Computed values

With ωB97M-V//r2SCAN+rVV10, we obtain for the reaction O-H* + MoO2Cl2 → O-MoO2Cl* + HCl at a full inhibitor layer of hexamethyldisilazane (bound by SiMe3(NHSiMe3) + H* → SiC3H9* + SiC3H11N; 2.8 per nm²), less one molecule per cell, on amorphous SiO2 with 4.1 OH per nm² (1.45 nm² cell) (remark: not checked against measurements; one patch of a glass that a learned potential made; the slab has a lower form) an energy of the transition state with respect to the separated reactants of 0.31 eV, an activation energy from the adsorbed state of 0.87 eV, a ΔE, separated reactants → adsorbed products of -0.31 eV and a reaction energy to the fully separated products, referenced to the separated reactants of 0.08 eV.
Calculations on the etch step (*Si)2(*SiH)SiF + HF(g) → (*Si)2SiF2 + *SiH2 (HF breaking the Si-Si dimer bond; doped with As; As in place of a subsurface Si, two bonds from the site) on (100) silicon with a 2×1 dimer reconstruction and every dimer atom singly H-terminated (1.18 nm² cell) with HSE06-D3(BJ)//r2SCAN+rVV10 (remark: a state is metallic, and so sensitive to the k-mesh; its electronic state is in doubt; its k-points omit Γ, so the gap may be too wide) yield a calculated thin-slab energy gap before the reaction step, taking surface states into account of 0.00 eV and a calculated thin-slab band gap including surface states at the transition state of 0.00 eV.
Calculations on HfO2 [P21/c] (baddeleyite structure, axes a < b < c, β = 100°, in uniaxial strain normal to (001), lateral lattice held) with PBEsol yield a true tensile stress σ at ε = 8.6% of 19.1 GPa and a true tensile stress σ at ε = 9% of 4.22 GPa.
Calculations on the reaction Cu(cod)* + O* → Cu(cyclo[CH2CH2CHCHCH2CHCHCH])* + OH* on Cu(111) (cod: 1,5-cyclooctadiene) with rev-vdW-DF2 (remark: this method missed its lab check; a lower minimum lies just before the saddle) yield a barrier height from the separately adsorbed reactants of 0.65 eV.
With ωB97M-V/SMD//B3LYP-D4, we obtain for acidic Si–N hydrolysis (cluster: Si(CH3)(NH2)2-NHSiH3, model for: SiCN, etchant: aq. H3O⁺) (3 further explicit waters, etchant at 1 mol/L, associative path) (remark: this method missed its lab check; the change with temperature is unreliable; probably overstates the barrier, as another protonated group would leave first; ωB97M-V's Si-N barriers are far below those from measured etch rates) a ΔG‡ at 80 °C (maximum rise in G from the reactants or any prior on- or off-path minimum) of 74.6 kJ/mol, a per-bond log10 TST rate (rate in s⁻¹) for 1 M etchant at T = 80 °C of 1.8, a ΔG‡ at 160 °C (maximum rise in G from the reactants or any prior on- or off-path minimum) of 77.3 kJ/mol and a per-bond log10 TST rate (rate in s⁻¹) for 1 M etchant at T = 160 °C of 3.6.
Calculations on CH3CH2I adsorbed on Ru(0001) precovered with 1.9 (EtCp) per nm² (1.59 nm² cell) with optB88-vdW//rev-vdW-DF2 (remark: the same calculation in rev-vdW-DF2 missed its lab check on clean surfaces) yield an adsorption energy (negative values indicate binding) of -1.28 eV.
With r2SCAN+rVV10, we obtain for wurtzite AlN with Ca on 25% of the cation sites and Si on 25% of the cation sites (stress-free, one quasi-random Al24Ca12Si12N48 cell, single domain) (remark: not checked against measurements) a piezoelectric modulus e31 of -0.52 C/m2, a piezoelectric modulus e15 of -0.22 C/m2 and a substrate-clamped piezoelectric coefficient (e31,f) of -0.92 C/m2.
With r2SCAN, we obtain for an additional lithium atom in the amorphous Ta2N matrix (relaxed from the largest voids, mean over sites) (remark: not checked against measurements; a learned potential made the glass; the glass settled further at some sites) a solution energy with respect to elemental bulk Li of -0.24 eV.
Calculations on a Zn atom (bonded to 4 O; 3.81 Å from the defect) at interstitial H (charge -1; as H on metal; nearest metals Ga at 1.6 Å, In at 2.2 Å, Zn at 2.5 Å, In at 3.4 Å and Ga at 3.5 Å) in amorphous indium gallium zinc oxide with an atomic ratio of In:Ga:Zn = 1:1:4 with HSE06 on r2SCAN geometries (remark: such values missed their lab check; a learned potential made the glass; usually not the lowest form at this charge; includes a lasting rearrangement of the glass) yield a ⁶⁷Zn NQCC (C_Q) of 14.8 MHz.
With rev-vdW-DF2, we obtain for surface-bound CH3C on the mixed Al/Co-terminated (110) plane of CoAl (0.91 nm² cell) (remark: not checked against measurements) an average formation energy per adsorbed species at 1.1 per square nanometre, relative to CH4 and H2 in the gas phase of 1.17 eV, an average formation energy per adsorbed species at 2.2 per square nanometre, relative to CH4 and H2 in the gas phase of 1.18 eV, an average formation energy per adsorbed species at 3.3 per square nanometre, relative to CH4 and H2 in the gas phase of 1.18 eV and an average formation energy per adsorbed species at 4.4 per square nanometre, relative to CH4 and H2 in the gas phase of 1.18 eV.
With r2SCAN, we obtain for an O atom (bonded to 3 In; to 2 In and 1 Zn without the defect; 1.68 Å from the defect) at an O vacancy (charge +2; the missing O was bonded to 4 In; nearest metals In at 2.1 Å, In at 2.3 Å, In at 2.3 Å, In at 2.6 Å and Zn at 3.0 Å) in amorphous In-Zn-O with In:Zn = 1:1 (remark: such values missed their lab check; a learned potential made the glass) a ¹⁷O C_Q of -4.21 MHz and a ηQ of 0.61.
With PBEsol, we obtain for AlN (wurtzite), Y content 50% of cation sites (stress-free, one quasi-random Al24Y24N48 cell) (remark: the same calculation in r2SCAN+rVV10 missed its lab check) a high-frequency dielectric constant perpendicular to the c axis of 6.03 and an electronic dielectric constant along [0001] of 6.20.
Calculations on interstitial Pd in GeSi3 [P-4m2] (an ordered alloy) with r2SCAN (remark: may be far off, from a poor partition) yield a Q_Bader(Pd), q = 0 of -0.39 e.
With optB88-vdW//rev-vdW-DF2, we obtain for the Mo(111) surface reaction step Al(CH3)2(s) + MoO2Cl2(s) → Al(CH3)2Cl(s) + MoO2Cl(s), with (s) denoting an adsorbed surface species (remark: the same calculation in rev-vdW-DF2 missed its lab check; a lower minimum lies just before the saddle; the top lies below the separated reactants or products) a barrier height from the separately adsorbed reactants of -0.07 eV.
With ωB97M-V//ωB97X-D3(BJ), we obtain for the gas-phase reaction HCl + Si(NH2)4 → NH3 + SiCl(NH2)3 (second reactant: a molecular model of an amino group; surface modeled: silicon nitride) (remark: not checked against measurements) a singlet TS enthalpy at 298 K with respect to the isolated reactants (step 1 of 2) of -38.7 kJ/mol.
Calculations on gaseous BBr3 (name: boron tribromide) with binary-encounter-Bethe (BEB) theory on Hartree-Fock orbitals with an ωB97M-V threshold (remark: not checked against measurements) yield a total ionisation cross section σ_ion for 12 eV electrons of 0.254 Å², a total ionisation cross section σ_ion for 15 eV electrons of 2.15 Å², a total ionisation cross section σ_ion for 20 eV electrons of 5.56 Å², a total ionisation cross section σ_ion for 30 eV electrons of 9.68 Å², a total ionisation cross section σ_ion for 50 eV electrons of 12.6 Å² and a total ionisation cross section σ_ion for 70 eV electrons of 12.9 Å².
Calculations on N migration by the interstitial mechanism in AuAl2 [Fm-3m] (under 1 bar each of NH3 and H2, as if the solution stayed dilute and no compound formed) with r2SCAN+rVV10 + harmonic transition-state theory on rescaled r2SCAN geometries and vibrations (remark: not checked against measurements) yield a common logarithm of the permeability coefficient in atoms per metre per second at 100 °C of -7.5, a common logarithm of the permeability coefficient in atoms per metre per second at 400 °C of 6.6 and a common logarithm of the permeability coefficient in atoms per metre per second at 800 °C of 13.3.
With r2SCAN+rVV10, we obtain for an aluminum adatom on gold (111) (remark: this method missed its lab check on barriers) an activation energy for adatom hopping along the easiest direction of 0.086 eV and an exchange diffusion barrier with a surface atom of 0.198 eV.
With HSE06 ΔSCF on r2SCAN geometries, we obtain for an O atom (of a hydroxyl; neighbours Zn at 2.09 Å (which has 4 O), Ga at 2.11 Å (5 O), In at 2.15 Å (5 O); H at 0.993 Å; 0.99 Å from the defect) at interstitial H (charge +1; as a hydroxyl; nearest metals Zn at 2.5 Å, In at 2.6 Å, Zn at 2.6 Å, Ga at 2.7 Å and Zn at 2.9 Å) in low-density amorphous InGaZnO4 (5.53 g/cm³) (remark: a learned potential made the glass; the structure isn't a minimum in HSE06; includes a lasting rearrangement of the glass; without the cell's charged background, about 0.2 eV higher per unit of positive charge) an O 1s BE shift vs. mean O BE of the defect-free film of 1.47 eV.
Calculations on gaseous CoBr with ωB97M-V//PBE0-D3(BJ) yield a triplet → BS singlet spin-state energy ΔE of 76.9 kJ/mol.
Calculations on adsorbed RhH splitting into Rh* and H* on Si-terminated MnP-type RhSi(011) (cell axes ordered b < a < c) with harmonic transition-state theory on RPBE//rev-vdW-DF2 yield a log₁₀ of the forward rate constant kf (s⁻¹) at 200 °C of 7.2, a log₁₀ of the forward rate constant kf (s⁻¹) at 300 °C of 8.3, a log₁₀ of the forward rate constant kf (s⁻¹) at 400 °C of 9.0 and a log₁₀(k_−1/s⁻¹), reverse step, per site with θ = 1 for each reacting adsorbate, T = 300 °C of 9.2.
Calculations on gaseous Mo(OH)2F2 with ωB97X-D3(BJ) yield a molecular dipole moment of 1.27 D.
With r2SCAN on HSE06 geometries, we obtain for an aluminum–oxygen divacancy (v_Al–v_O) in theta-aluminum(III) oxide (charge +2, spin 3/2, on the Al site with 4 O at a mean 1.77 Å and the O site with 3 Al at a mean 1.83 Å, about Cs symmetry, nucleus: O with 3 Al at 1.80 to 1.94 Å, 2.98 Å from the atom with the most spin, mean of 2 alike) (remark: the ground state is unsure; in a test radical the isotropic part was over 25% off the all-electron value) an isotropic hyperfine parameter a for ¹⁷O of -21.2 MHz and a ¹⁷O anisotropic hfi parameter (A∥ − a)/2 of -25.1 MHz.
Calculations on the reaction Al(CH3CH(CH2)CH3)3* + ScCp2Cl* → Al(CH3CH(CH2)CH3)3Cl* + ScCp2* on Al/Sc-terminated Al3Sc(111) with optB88-vdW//rev-vdW-DF2 (remark: this method puts whole depositions too far uphill) yield a ΔE_rxn (species adsorbed separately) of 0.40 eV.